Relaxed structures from a DFT study of O on Ge's site at the I3 (T2) stacking fault on (0001) in Ge (P63/mmc)

They can include metastable forms, forms that only their symmetry keeps from distorting, and reference structures, such as a clean host or a free molecule. Many lattices were held, and may come from another functional. Learned potentials proposed many of the starting structures, and made any amorphous part.

A periodic cell with the fault and a point defect at one site (191 Ge and 1 O atoms), relaxed in r2SCAN:
192
Lattice="11.9986 -6.9274 0 0 13.8548 0 0 0 26.3789" pbc="T T T"
Ge 6.035 -3.428 0.028
Ge 10.031 -3.45 0.037
Ge 4.067 0.041 0.034
Ge 8.045 0.025 0.017
Ge 2.072 3.495 0.033
Ge 6.052 3.492 0.024
Ge 10.049 3.497 0.034
Ge 0.05 6.937 0.028
Ge 4.045 6.951 0.017
Ge 8.054 6.951 0.034
Ge 2.03 10.409 0.036
Ge 0.141 0.08 0.207
Ge 5.986 -3.383 2.492
Ge 10.041 -3.442 2.505
Ge 8.018 0.014 2.48
Ge 3.879 0.266 2.481
Ge 2.169 3.224 2.481
Ge 6.065 3.498 2.494
Ge 10.036 3.468 2.501
Ge 0.065 6.871 2.493
Ge 4.019 6.932 2.48
Ge 8.016 6.953 2.5
Ge 2.044 10.414 2.505
Ge 0.062 0.04 2.792
Ge 8.021 -2.288 3.324
Ge 3.97 -2.14 3.293
Ge 10.037 1.13 3.321
Ge 6.006 1.183 3.292
Ge 0.131 4.503 3.295
Ge 4.031 4.604 3.295
Ge 8.042 4.641 3.34
Ge 2.029 8.087 3.324
Ge 5.994 8.123 3.321
Ge 9.979 -5.737 3.375
Ge 0.03 11.515 3.377
O 1.354 0.832 3.875
Ge 1.769 1.027 5.675
Ge 7.976 -2.328 5.792
Ge 11.975 -2.327 5.759
Ge 5.96 1.148 5.757
Ge 9.958 1.12 5.789
Ge 3.975 4.585 5.76
Ge 7.977 4.605 5.806
Ge 11.958 4.552 5.834
Ge 1.972 8.069 5.792
Ge 5.95 8.062 5.79
Ge 9.921 8.077 5.833
Ge 3.974 11.532 5.757
Ge 3.911 0.003 6.508
Ge 1.959 3.387 6.514
Ge 9.98 -3.466 6.636
Ge 7.95 -0.022 6.614
Ge 11.97 -0.02 6.608
Ge 5.971 3.445 6.617
Ge 9.955 3.416 6.642
Ge 3.957 6.894 6.615
Ge 7.937 6.912 6.643
Ge 1.991 10.374 6.636
Ge 5.97 10.376 6.608
Ge 11.867 6.85 6.689
Ge 3.942 0.002 9.019
Ge 1.974 3.414 9.023
Ge 9.978 -3.47 9.107
Ge 7.966 -0.014 9.09
Ge 11.975 -0.019 9.086
Ge 9.971 3.438 9.113
Ge 5.978 3.45 9.09
Ge 3.972 6.904 9.09
Ge 7.964 6.915 9.113
Ge 11.952 6.899 9.144
Ge 1.985 10.375 9.106
Ge 5.972 10.38 9.086
Ge 7.971 -2.322 9.922
Ge 11.994 -2.332 9.903
Ge 1.966 1.134 9.918
Ge 5.953 1.135 9.895
Ge 9.971 1.128 9.925
Ge 3.961 4.587 9.896
Ge 7.973 4.602 9.932
Ge 11.974 4.585 9.941
Ge 1.975 8.062 9.922
Ge 5.963 8.071 9.926
Ge 9.959 8.075 9.941
Ge 3.978 11.553 9.902
Ge 7.982 -2.318 12.377
Ge 11.995 -2.321 12.364
Ge 1.985 1.146 12.374
Ge 5.975 1.141 12.358
Ge 9.983 1.139 12.379
Ge 3.977 4.604 12.359
Ge 7.983 4.608 12.383
Ge 11.984 4.601 12.39
Ge 1.984 8.071 12.377
Ge 5.979 8.076 12.379
Ge 9.977 8.077 12.39
Ge 3.988 11.548 12.363
Ge 11.985 -4.626 13.203
Ge 5.985 -1.161 13.206
Ge 9.989 -1.171 13.199
Ge 3.984 2.3 13.201
Ge 7.979 2.295 13.197
Ge 11.983 2.293 13.211
Ge 1.988 5.763 13.206
Ge 5.978 5.762 13.198
Ge 9.984 5.764 13.209
Ge 3.981 9.236 13.199
Ge 7.978 9.231 13.212
Ge 1.987 12.691 13.203
Ge 7.995 -4.617 15.689
Ge 2.001 -1.155 15.683
Ge 5.999 -1.155 15.686
Ge 10 -1.158 15.682
Ge 0.001 2.31 15.683
Ge 4 2.309 15.682
Ge 7.998 2.308 15.681
Ge 2 5.772 15.686
Ge 5.998 5.772 15.681
Ge 9.999 5.773 15.685
Ge -0.001 9.232 15.689
Ge 3.998 9.239 15.682
Ge 10 -5.77 16.511
Ge 4.001 -2.308 16.514
Ge 8.002 -2.308 16.517
Ge 2.002 1.156 16.511
Ge 6.002 1.155 16.511
Ge 9.999 1.154 16.515
Ge 0.002 4.618 16.515
Ge 4.002 4.619 16.511
Ge 8.003 4.62 16.513
Ge 2.003 8.083 16.517
Ge 5.999 8.082 16.515
Ge 0.003 11.545 16.51
Ge 10.012 -5.766 18.964
Ge 4.011 -2.303 18.969
Ge 8.015 -2.303 18.974
Ge 2.013 1.162 18.966
Ge 6.015 1.162 18.964
Ge 10.013 1.164 18.972
Ge 0.011 4.623 18.969
Ge 4.014 4.627 18.965
Ge 8.019 4.629 18.97
Ge 2.013 8.091 18.974
Ge 6.015 8.089 18.972
Ge 0.014 11.552 18.964
Ge 6.013 -3.454 19.798
Ge 10.016 -3.462 19.805
Ge 0.013 0.007 19.789
Ge 4.017 0.008 19.791
Ge 8.017 0.009 19.796
Ge 2.016 3.473 19.791
Ge 6.019 3.474 19.785
Ge 10.02 3.475 19.806
Ge 0.016 6.933 19.799
Ge 4.016 6.937 19.797
Ge 8.02 6.939 19.807
Ge 2.011 10.404 19.805
Ge 10.033 -3.461 22.286
Ge 6.027 -3.446 22.276
Ge 0.028 0.015 22.263
Ge 4.03 0.016 22.265
Ge 8.033 0.017 22.272
Ge 2.031 3.48 22.265
Ge 6.035 3.483 22.256
Ge 10.041 3.489 22.29
Ge 0.03 6.94 22.276
Ge 4.032 6.946 22.272
Ge 8.043 6.949 22.29
Ge 2.02 10.417 22.286
Ge 10.05 -5.766 23.148
Ge 4.025 -2.289 23.111
Ge 8.031 -2.295 23.101
Ge 2.024 1.167 23.084
Ge 6.03 1.177 23.09
Ge 10.032 1.173 23.107
Ge 0.031 4.628 23.112
Ge 4.036 4.631 23.09
Ge 8.031 4.635 23.104
Ge 2.029 8.1 23.101
Ge 6.033 8.099 23.107
Ge 0.033 11.584 23.148
Ge 2.074 1.193 25.544
Ge 10.094 -5.774 25.645
Ge 4.026 -2.281 25.586
Ge 8.038 -2.287 25.571
Ge 6.05 1.187 25.557
Ge 10.051 1.18 25.58
Ge 0.04 4.623 25.587
Ge 4.055 4.643 25.558
Ge 8.044 4.642 25.576
Ge 2.039 8.101 25.571
Ge 6.049 8.111 25.58
Ge 0.049 11.626 25.645

A periodic cell with the fault and a point defect at one site (191 Ge and 1 O atoms), relaxed in r2SCAN:
192
Lattice="11.9986 -6.9274 0 0 13.8548 0 0 0 26.3789" pbc="T T T"
Ge 6.037 -3.484 0.037
Ge 8.034 0.026 0.021
Ge 6.019 3.443 0.024
Ge 0.028 6.921 0.024
Ge 3.991 6.888 0.02
Ge 10.02 -3.423 0.075
Ge 7.98 6.889 0.074
O 11.383 -6.529 0.581
Ge 11.77 -6.788 2.378
Ge 5.975 -3.449 2.503
Ge 9.955 -3.397 2.532
Ge 3.96 0.007 2.456
Ge 7.96 0.035 2.488
Ge 11.972 0.014 2.491
Ge 1.973 3.478 2.456
Ge 5.974 3.481 2.49
Ge 9.974 3.482 2.454
Ge 3.95 6.946 2.488
Ge 7.921 6.932 2.532
Ge 1.974 10.424 2.455
Ge 1.912 1.155 3.213
Ge 11.955 4.697 3.209
Ge 3.968 -2.29 3.314
Ge 7.952 -2.261 3.341
Ge 11.986 -2.292 3.334
Ge 5.949 1.175 3.313
Ge 9.97 1.176 3.308
Ge 3.967 4.634 3.308
Ge 7.978 4.621 3.334
Ge 1.957 8.117 3.313
Ge 5.935 8.099 3.34
Ge 9.862 -5.694 3.39
Ge 1.943 1.155 5.72
Ge 11.971 4.67 5.717
Ge 9.951 -5.744 5.84
Ge 3.977 -2.295 5.785
Ge 7.97 -2.283 5.808
Ge 11.983 -2.292 5.802
Ge 5.965 1.17 5.785
Ge 9.975 1.175 5.783
Ge 3.972 4.631 5.782
Ge 7.978 4.625 5.801
Ge 1.971 8.106 5.785
Ge 5.964 8.096 5.808
Ge 11.966 -6.906 6.618
Ge 5.974 -3.447 6.633
Ge 9.975 -3.43 6.641
Ge 3.955 0.019 6.596
Ge 7.972 0.028 6.626
Ge 11.976 0.02 6.622
Ge 1.98 3.458 6.603
Ge 5.972 3.477 6.622
Ge 9.996 3.488 6.603
Ge 3.964 6.941 6.626
Ge 7.96 6.934 6.641
Ge 1.962 10.424 6.595
Ge 11.984 -6.918 9.095
Ge 5.984 -3.454 9.105
Ge 9.984 -3.448 9.111
Ge 3.978 0.012 9.08
Ge 7.984 0.016 9.1
Ge 11.984 0.011 9.098
Ge 1.987 3.462 9.085
Ge 5.984 3.472 9.097
Ge 9.995 3.477 9.085
Ge 3.98 6.934 9.1
Ge 7.979 6.933 9.111
Ge 1.98 10.406 9.08
Ge 9.984 -5.764 9.926
Ge 3.981 -2.298 9.918
Ge 7.984 -2.295 9.931
Ge 11.992 -2.301 9.924
Ge 1.985 1.16 9.927
Ge 5.98 1.162 9.923
Ge 9.986 1.167 9.924
Ge 3.983 4.623 9.924
Ge 7.989 4.62 9.924
Ge 11.987 4.628 9.927
Ge 1.984 8.096 9.922
Ge 5.98 8.088 9.931
Ge 9.998 -5.77 12.381
Ge 3.997 -2.306 12.378
Ge 7.998 -2.304 12.383
Ge 1.998 1.157 12.381
Ge 5.996 1.157 12.379
Ge 9.998 1.16 12.381
Ge 0.002 4.622 12.38
Ge 3.996 4.62 12.38
Ge 7.999 4.618 12.38
Ge 1.999 8.087 12.379
Ge 5.997 8.084 12.383
Ge -0.001 11.549 12.381
Ge 7.997 -4.616 13.208
Ge 1.999 -1.153 13.21
Ge 6 -1.153 13.211
Ge 10 -1.152 13.209
Ge -0.001 2.312 13.209
Ge 3.999 2.311 13.209
Ge 7.998 2.311 13.213
Ge 1.999 5.775 13.212
Ge 5.999 5.772 13.209
Ge 9.998 5.774 13.209
Ge 0 9.239 13.209
Ge 4 9.237 13.211
Ge 8.01 -4.623 15.687
Ge 2.013 -1.161 15.687
Ge 6.018 -1.162 15.69
Ge 10.012 -1.16 15.69
Ge 0.012 2.303 15.687
Ge 4.013 2.303 15.687
Ge 8.012 2.308 15.694
Ge 2.009 5.764 15.693
Ge 6.011 5.766 15.691
Ge 10.011 5.767 15.688
Ge 0.014 9.229 15.687
Ge 4.016 9.226 15.691
Ge 10.011 -5.778 16.511
Ge 4.018 -2.318 16.508
Ge 8.02 -2.319 16.527
Ge 2.016 1.149 16.513
Ge 6.016 1.148 16.517
Ge 10.014 1.151 16.52
Ge 0.009 4.608 16.527
Ge 4.012 4.61 16.52
Ge 8.014 4.619 16.527
Ge 2.015 8.074 16.517
Ge 6.02 8.071 16.527
Ge 0.015 11.538 16.513
Ge 10.023 -5.786 18.964
Ge 4.029 -2.326 18.956
Ge 8.036 -2.332 18.988
Ge 2.025 1.14 18.965
Ge 6.028 1.14 18.97
Ge 10.025 1.145 18.975
Ge 0.015 4.595 18.986
Ge 4.022 4.601 18.975
Ge 8.027 4.618 18.986
Ge 2.027 8.064 18.97
Ge 6.038 8.062 18.988
Ge 0.025 11.532 18.965
Ge 6.027 -3.479 19.799
Ge 10.028 -3.501 19.845
Ge 0.021 -0.011 19.782
Ge 4.028 -0.021 19.785
Ge 8.029 -0.016 19.801
Ge 2.022 3.445 19.808
Ge 6.028 3.451 19.797
Ge 10.026 3.456 19.807
Ge 0.026 6.911 19.797
Ge 4.031 6.911 19.802
Ge 8.047 6.923 19.845
Ge 2.033 10.379 19.784
Ge 0.075 -0.042 22.244
Ge 6.043 -3.487 22.273
Ge 10.047 -3.545 22.343
Ge 4.048 -0.031 22.254
Ge 8.049 -0.024 22.275
Ge 2.024 3.434 22.285
Ge 6.036 3.444 22.269
Ge 10.038 3.46 22.284
Ge 0.038 6.909 22.268
Ge 4.047 6.899 22.276
Ge 8.096 6.93 22.344
Ge 2.053 10.368 22.253
Ge 4.05 -2.336 23.1
Ge 8.047 -2.34 23.109
Ge 2.064 1.113 23.115
Ge 6.041 1.132 23.093
Ge 10.045 1.146 23.104
Ge 0.028 4.601 23.115
Ge 4.031 4.585 23.106
Ge 8.029 4.606 23.115
Ge 2.042 8.061 23.092
Ge 6.051 8.059 23.111
Ge 0.069 11.511 23.114
Ge 10.141 -5.853 23.286
Ge 4.06 -2.342 25.57
Ge 8.03 -2.304 25.574
Ge 1.872 0.889 25.563
Ge 6.013 1.142 25.557
Ge 10.058 1.204 25.569
Ge 3.985 4.542 25.571
Ge 0.042 4.596 25.582
Ge 8.041 4.594 25.582
Ge 2.017 8.079 25.555
Ge 6.015 8.06 25.577
Ge 0.169 11.791 25.56
Ge 10.06 -5.801 25.873
Ge 4.002 -0.027 26.371
Ge 1.969 3.294 26.372
Ge 10.133 3.574 26.369
Ge 2.025 10.403 26.369

A periodic cell with the fault and a point defect at one site (191 Ge and 1 O atoms), relaxed in r2SCAN:
192
Lattice="11.9986 -6.9274 0 0 13.8548 0 0 0 26.3789" pbc="T T T"
Ge 6.001 -3.464 0.032
Ge 9.999 -3.464 0.032
Ge 4 -0.002 0.029
Ge 8.002 -0.001 0.03
Ge 1.999 3.465 0.029
Ge 6.002 3.465 0.029
Ge 10.001 3.464 0.032
Ge 0 6.929 0.032
Ge 4 6.93 0.03
Ge 8.001 6.929 0.032
Ge 11.997 6.926 0.03
Ge 2 10.39 0.032
Ge 6.001 -3.466 2.503
Ge 9.997 -3.463 2.503
Ge 4 -0.003 2.499
Ge 8.003 -0.002 2.5
Ge 1.997 3.466 2.499
Ge 6.003 3.466 2.499
Ge 10.003 3.464 2.503
Ge 0 6.93 2.503
Ge 4 6.931 2.5
Ge 8.001 6.93 2.503
Ge 11.996 6.926 2.5
Ge 1.999 10.389 2.503
Ge 10 -5.772 3.338
Ge 7.997 -2.309 3.338
Ge 11.994 -2.307 3.331
Ge 1.998 1.153 3.323
Ge 6.001 1.153 3.322
Ge 9.998 1.155 3.337
Ge 3.999 4.62 3.322
Ge 8.004 4.621 3.33
Ge 1.999 8.08 3.338
Ge 6 8.08 3.337
Ge 0.001 11.546 3.338
Ge 3.999 11.54 3.331
Ge 10.001 -5.771 5.812
Ge 7.996 -2.309 5.811
Ge 11.99 -2.304 5.801
Ge 1.998 1.154 5.79
Ge 6.001 1.153 5.79
Ge 9.997 1.156 5.811
Ge 4 4.621 5.79
Ge 8.008 4.623 5.8
Ge 1.999 8.079 5.811
Ge 6 8.079 5.811
Ge 0.003 11.547 5.812
Ge 4 11.536 5.801
Ge 9.997 -3.461 6.643
Ge 0.007 0.004 6.644
Ge 4.001 -0.004 6.607
Ge 7.994 0.004 6.643
Ge 11.996 0.002 6.644
Ge 1.997 3.467 6.607
Ge 6.005 3.467 6.605
Ge 10.003 3.466 6.643
Ge 4.001 6.921 6.643
Ge 8.004 6.93 6.643
Ge 2.001 10.388 6.643
Ge 6 10.388 6.644
Ge 9.996 -3.458 9.12
Ge 0.006 0.004 9.125
Ge 3.999 -0.006 9.071
Ge 7.993 0.004 9.124
Ge 11.993 0 9.12
Ge 1.994 3.467 9.071
Ge 6.005 3.467 9.07
Ge 10.002 3.469 9.119
Ge 4 6.921 9.124
Ge 8.005 6.928 9.119
Ge 2.003 10.386 9.12
Ge 5.996 10.386 9.12
Ge 3.999 -2.306 9.938
Ge 7.989 -2.304 9.95
Ge 2.025 1.17 9.909
Ge 5.973 1.17 9.905
Ge 0.002 4.617 9.938
Ge 3.999 4.588 9.905
Ge 7.996 4.617 9.937
Ge 1.999 8.071 9.95
Ge 5.998 8.071 9.95
Ge 10.007 -5.767 9.95
Ge 9.989 1.159 9.95
Ge 0.009 11.55 9.95
Ge 5.762 1.293 12.349
O 4.002 2.311 12.347
Ge 4.001 4.345 12.349
Ge 10.073 -5.753 12.401
Ge 7.945 -2.254 12.401
Ge 11.98 -2.298 12.391
Ge 9.925 1.174 12.402
Ge 2.239 1.293 12.352
Ge 8.018 4.63 12.389
Ge 2.02 8.008 12.401
Ge 5.979 8.009 12.402
Ge 3.999 11.524 12.391
Ge 0.054 11.601 12.401
Ge 7.999 -4.618 13.225
Ge 2.087 -1.065 13.242
Ge 5.91 -1.065 13.242
Ge 9.979 -1.143 13.232
Ge 0.121 2.34 13.242
Ge 7.878 2.342 13.242
Ge 2.032 5.652 13.242
Ge 5.967 5.652 13.242
Ge 10.018 5.785 13.233
Ge 0 9.237 13.225
Ge 3.999 9.213 13.232
Ge 4 2.309 15.437
Ge 7.999 -4.618 15.701
Ge 10.001 -1.156 15.708
Ge 2.012 -1.115 15.721
Ge 5.987 -1.115 15.72
Ge 0.041 2.301 15.72
Ge 7.958 2.301 15.721
Ge 2.028 5.742 15.72
Ge 5.972 5.742 15.721
Ge 9.997 5.772 15.708
Ge 0 9.236 15.701
Ge 3.999 9.239 15.708
Ge 10.012 -5.766 16.514
Ge 4.001 -2.302 16.528
Ge 7.989 -2.301 16.514
Ge 2.083 1.203 16.529
Ge 5.917 1.203 16.529
Ge 9.987 1.161 16.514
Ge 4.001 4.522 16.529
Ge 0.007 4.616 16.528
Ge 7.994 4.616 16.529
Ge 2.001 8.069 16.513
Ge 5.999 8.069 16.513
Ge 0.012 11.553 16.514
Ge 10.002 -5.772 18.971
Ge 3.999 -2.308 18.981
Ge 7.995 -2.307 18.971
Ge 2.004 1.157 18.979
Ge 5.993 1.157 18.979
Ge 9.994 1.155 18.971
Ge 0.001 4.617 18.981
Ge 3.999 4.612 18.979
Ge 7.996 4.616 18.981
Ge 2 8.077 18.971
Ge 5.998 8.077 18.971
Ge 0.002 11.548 18.971
Ge 9.997 -3.462 19.798
Ge 0.004 0.002 19.8
Ge 4 0.002 19.812
Ge 7.996 0.002 19.8
Ge 11.996 0.001 19.798
Ge 2.002 3.462 19.812
Ge 5.997 3.462 19.812
Ge 10.001 3.465 19.798
Ge 4 6.923 19.8
Ge 8.002 6.928 19.798
Ge 2 10.388 19.798
Ge 5.999 10.388 19.798
Ge 6.001 -3.465 22.273
Ge 9.998 -3.464 22.273
Ge 0 -0.001 22.275
Ge 4 -0.001 22.283
Ge 8.001 -0.001 22.275
Ge 2 3.464 22.283
Ge 6.001 3.465 22.283
Ge 10.001 3.464 22.274
Ge 0 6.929 22.273
Ge 4 6.929 22.275
Ge 8.001 6.929 22.274
Ge 2 10.39 22.273
Ge 9.998 -5.773 23.106
Ge 7.999 -2.311 23.106
Ge 11.996 -2.308 23.107
Ge 1.998 1.153 23.11
Ge 6.001 1.153 23.11
Ge 9.999 1.155 23.106
Ge 3.999 4.62 23.11
Ge 8.002 4.62 23.107
Ge 1.999 8.082 23.106
Ge 6 8.082 23.106
Ge 0 11.544 23.106
Ge 4 11.542 23.107
Ge 9.998 -5.772 25.578
Ge 7.998 -2.311 25.578
Ge 11.995 -2.308 25.578
Ge 1.998 1.153 25.581
Ge 6.001 1.153 25.581
Ge 9.999 1.155 25.578
Ge 3.999 4.619 25.58
Ge 8.002 4.62 25.579
Ge 1.999 8.082 25.577
Ge 6 8.082 25.578
Ge 0 11.544 25.578
Ge 3.999 11.542 25.578

A periodic cell with the fault and a point defect at one site (191 Ge and 1 O atoms), relaxed in r2SCAN:
192
Lattice="11.9986 -6.9274 0 0 13.8548 0 0 0 26.3789" pbc="T T T"
Ge 9.99 -3.468 0.017
Ge 3.99 -0.005 0.018
Ge 7.99 -0.004 0.017
Ge 11.99 -0.005 0.022
Ge 1.991 3.457 0.018
Ge 5.99 3.458 0.016
Ge 9.991 3.458 0.016
Ge 3.991 6.921 0.017
Ge 7.99 6.924 0.016
Ge 11.991 6.923 0.02
Ge 1.992 10.385 0.017
Ge 5.991 10.387 0.022
Ge 9.982 -3.467 2.493
Ge 3.982 -0.008 2.492
Ge 7.981 -0.008 2.49
Ge 11.982 -0.008 2.501
Ge 1.984 3.453 2.492
Ge 5.984 3.456 2.49
Ge 9.984 3.452 2.492
Ge 3.983 6.917 2.49
Ge 7.981 6.921 2.492
Ge 11.982 6.919 2.493
Ge 1.987 10.38 2.493
Ge 5.984 10.382 2.501
Ge 7.981 -2.313 3.335
Ge 11.983 -2.32 3.329
Ge 1.981 1.145 3.328
Ge 5.981 1.146 3.323
Ge 9.975 1.142 3.333
Ge 3.982 4.608 3.323
Ge 7.983 4.61 3.321
Ge 11.983 4.606 3.322
Ge 1.987 8.069 3.334
Ge 5.976 8.069 3.333
Ge 9.98 8.076 3.322
Ge 3.982 11.539 3.33
Ge 7.972 -2.311 5.815
Ge 11.979 -2.323 5.805
Ge 1.971 1.139 5.802
Ge 5.968 1.144 5.796
Ge 9.96 1.136 5.813
Ge 3.974 4.598 5.796
Ge 7.977 4.606 5.795
Ge 11.978 4.6 5.794
Ge 1.984 8.061 5.814
Ge 5.963 8.059 5.812
Ge 9.972 8.075 5.794
Ge 3.976 11.538 5.806
Ge 9.973 -3.471 6.634
Ge 3.974 -0.006 6.642
Ge 11.97 -0.011 6.63
Ge 1.981 3.447 6.641
Ge 5.976 3.451 6.625
Ge 9.976 3.45 6.626
Ge 7.975 6.916 6.625
Ge 11.967 6.91 6.625
Ge 1.98 10.374 6.634
Ge 5.974 10.374 6.63
Ge 7.949 0 6.673
Ge 3.973 6.886 6.672
Ge 9.975 -3.467 9.111
Ge 3.931 0.007 9.119
Ge 11.963 -0.02 9.103
Ge 1.971 3.403 9.118
Ge 9.973 3.443 9.098
Ge 5.981 3.454 9.099
Ge 7.967 6.916 9.098
Ge 11.956 6.904 9.097
Ge 1.984 10.374 9.111
Ge 5.963 10.371 9.103
Ge 7.917 0.007 9.177
Ge 3.963 6.855 9.175
Ge 7.959 -2.322 9.938
Ge 11.985 -2.325 9.931
Ge 9.959 1.137 9.932
Ge 7.981 4.609 9.928
Ge 11.97 4.594 9.924
Ge 1.968 8.055 9.938
Ge 5.963 8.057 9.932
Ge 9.963 8.07 9.924
Ge 3.979 11.544 9.932
Ge 1.925 1.113 9.994
Ge 5.887 1.193 10.025
Ge 3.976 4.504 10.022
Ge 9.978 -5.761 12.371
Ge 11.97 -2.356 12.381
Ge 7.931 -2.258 12.386
Ge 9.971 1.132 12.379
Ge 2.185 1.266 12.433
Ge 8.012 4.626 12.38
Ge 2.01 7.998 12.386
Ge 5.965 8.068 12.379
Ge 0.001 11.524 12.372
Ge 3.945 11.546 12.381
Ge 5.851 1.34 12.544
Ge 4.083 4.393 12.54
Ge 9.98 -1.17 13.208
Ge 1.967 -1.093 13.151
Ge 5.899 -1.077 13.233
Ge 0.033 2.25 13.151
Ge 7.996 2.334 13.229
Ge 11.997 2.267 13.205
Ge 2.016 5.646 13.232
Ge 6.017 5.755 13.228
Ge 10.007 5.778 13.199
Ge 3.976 9.228 13.207
Ge 7.96 9.256 13.205
O 4.698 2.705 13.557
Ge 4.148 2.392 15.451
Ge 2.012 -1.148 15.621
Ge 0.013 2.314 15.621
Ge 8.021 -4.607 15.676
Ge 6.003 -1.165 15.693
Ge 10.013 -1.147 15.682
Ge 8.052 2.328 15.692
Ge 1.994 5.778 15.692
Ge 6.043 5.807 15.691
Ge 10.014 5.78 15.675
Ge 0.022 9.247 15.676
Ge 4.014 9.243 15.682
Ge 2.082 1.201 16.34
Ge 10.026 -5.764 16.493
Ge 3.992 -2.3 16.505
Ge 8.017 -2.304 16.507
Ge 6.045 1.163 16.455
Ge 10.038 1.16 16.515
Ge 0.006 4.605 16.504
Ge 4.031 4.649 16.454
Ge 8.024 4.631 16.523
Ge 2.015 8.092 16.507
Ge 6.024 8.11 16.515
Ge 0.023 11.563 16.493
Ge 2.052 1.183 18.847
Ge 10.012 -5.766 18.945
Ge 5.993 1.171 18.925
Ge 4.012 4.602 18.924
Ge 0.014 11.552 18.944
Ge 4 -2.307 18.954
Ge 8.005 -2.306 18.958
Ge 10.012 1.16 18.963
Ge 0.004 4.616 18.954
Ge 8.014 4.626 18.969
Ge 2.007 8.083 18.957
Ge 6.012 8.088 18.963
Ge 0.042 0.023 19.727
Ge 6.002 -3.456 19.786
Ge 10.005 -3.462 19.787
Ge 4.004 0.01 19.759
Ge 8 0.01 19.765
Ge 2.012 3.461 19.759
Ge 6.01 3.468 19.778
Ge 10.015 3.472 19.788
Ge 0.009 6.924 19.786
Ge 4.01 6.92 19.764
Ge 8.016 6.935 19.788
Ge 2.006 10.393 19.787
Ge 0.018 0.009 22.222
Ge 3.999 0.006 22.242
Ge 7.996 0.005 22.247
Ge 2.005 3.459 22.242
Ge 4.003 6.92 22.246
Ge 5.999 -3.461 22.259
Ge 9.999 -3.463 22.26
Ge 6.001 3.464 22.255
Ge 10.006 3.466 22.261
Ge 0.003 6.924 22.26
Ge 8.005 6.931 22.261
Ge 2.001 10.389 22.26
Ge 10.01 -5.776 23.082
Ge 3.998 -2.305 23.086
Ge 7.997 -2.306 23.089
Ge 2.003 1.155 23.086
Ge 5.996 1.154 23.086
Ge 9.998 1.153 23.088
Ge 0.003 4.613 23.086
Ge 3.998 4.615 23.086
Ge 8 4.618 23.089
Ge 2.002 8.077 23.088
Ge 5.998 8.081 23.088
Ge 0.004 11.555 23.082
Ge 7.989 -2.313 25.564
Ge 11.992 -2.315 25.563
Ge 1.991 1.149 25.561
Ge 5.989 1.149 25.562
Ge 9.99 1.148 25.563
Ge 3.989 4.612 25.561
Ge 7.99 4.613 25.563
Ge 11.991 4.617 25.56
Ge 1.992 8.075 25.563
Ge 5.989 8.078 25.563
Ge 9.994 8.076 25.56
Ge 3.991 11.542 25.563
